## orthorhombic La6SnPbO4 (Cmmm)
revTPSS results
remark: doubtful: it includes the strain energy of another functional's geometry
mixing enthalpy with respect to I4/mmm La3SnO2 and I4/mmm La3PbO2: 0.055 meV per atom